First-principles data

crystal	case	method	remark	mean Bader charge of a molecule's largest adsorbed fragment [e]	change in the cell's dipole moment from the uninhibited surface (positive if its positive end points outward) [e Å]
amorphous SiO2 with 4.1 OH/nm²	inhibitor layer of pyridine (bound by pyridine → pyridine*), 1.45 nm² slab cell, inhibitor loading 0.7 molecules/nm²	r2SCAN+rVV10	one patch of a glass that a learned potential made; the slab has a lower form; this layer may not form	0.10	0.05